DFT results

1. GdHoCu2O2Se2 (space group P4mm, No. 99): r²SCAN mh (∥ ab) 0.62 m0, c-axis hole effective mass 2.9 m0